{"compound": "TaZnAl2", "space_group": "P4/mmm", "method": "WC", "formation energy from the elements [eV atom⁻¹]": -0.2}
{"compound": "Cs2SiH6", "space_group": "Fm-3m", "method": "DFT (PBEsol)", "formation energy from the elements [eV atom⁻¹]": -0.3}